C16H13Cl (P-1) / DFT-HSE06 / computed band gap 4.01 eV
Pt2AgAu (R3m) / DFT-HSE06 / computed band gap 0.00 eV
NbIrCuGa (F-43m) / DFT-r2SCAN / computed band gap 0.34 eV
BaMnWO6 (P312) / DFT-HSE06 / computed band gap 3.65 eV
Mg2CuAgAs2 (Pm) / DFT-r2SCAN / computed band gap 0.00 eV
Cs2Zn3PuF12 (R-3m) / DFT-HSE06 / computed band gap 2.96 eV
ZrVBr6 (P-31m) / DFT-HSE06 / computed band gap 2.44 eV
Pb4As2S6ICl (Pmn21) / DFT-HSE06 / computed band gap 2.50 eV
monoclinic ruthenium tetraphosphide / DFT-HSE06 / computed band gap 1.49 eV [experiment: band gap 0.38 eV (r, CdP4 type, powder, 300 to 500 K, thermal gap, twice the resistivity activation energy, resistivity vs temperature)]
CsMn2O4 (Pmmn) / r2SCAN+U / computed band gap 1.00 eV
Sr4HfTi3O12 (Cmmm) / DFT-HSE06 / computed band gap 3.40 eV
C16H10N4O2 (P-1) / DFT-HSE06 / computed band gap 3.96 eV
La2NbO5 (Pnma) / DFT-r2SCAN / computed band gap 0.00 eV
Ca3AlN3 (Cmcm) / DFT-r2SCAN / computed band gap 0.55 eV
manganese(II) fluorosulfate (MnS2O6F2) (P-3) / DFT-HSE06 / computed band gap 6.39 eV
NaBiSi2O6 (C2/c) / DFT-HSE06 / computed band gap 5.11 eV
AgVS2 (C2/m) / DFT-HSE06 / computed band gap 0.90 eV
RhGeS3 (P21/m) / DFT-HSE06 / computed band gap 0.00 eV
gold monosulfide (AuS) (C2/m) / r2SCAN+rVV10 / computed band gap 0.56 eV
calcium chlorite (Ca(ClO2)2) (Ccce) / DFT-HSE06 / computed band gap 4.23 eV
V4Cr2Zn3C3 (C2/c) / DFT-r2SCAN / computed band gap 0.00 eV
CuCo2F6 (P42/mnm) / r2SCAN+U / computed band gap 0.92 eV
CsLa(SeO4)2 (P-3) / DFT-HSE06 / computed band gap 6.22 eV
NaCe5Te8 (I-4) / DFT-HSE06 / computed band gap 1.70 eV
Cs2NaCrBr6 (P-3m1) / DFT-HSE06 / computed band gap 3.09 eV
BaZnGe (P63/mmc) / DFT-HSE06 / computed band gap 0.00 eV
Cu2MnS3 (Cmc21) / DFT-r2SCAN / computed band gap 0.00 eV
SrLa2Si2 (P4/mbm) / DFT-HSE06 / computed band gap 0.00 eV
kingite (Al3(PO4)2F3·7H2O) / DFT-HSE06 / computed band gap 7.27 eV
BaCa2LaCu (P4/mmm) / DFT-r2SCAN / computed band gap 0.00 eV
Pd8Cu3 (C2/m) / DFT-r2SCAN / computed band gap 0.00 eV
potassium aluminate (KAlO2) (Pbca) / DFT-HSE06 / computed band gap 5.87 eV